Computed values

a (110)-oriented tetragonal HgZnBe2Te4 surface [I-4, tetragonal] was studied in r2SCAN meta-GGA, where its specific surface energy equals 0.31 J/m2.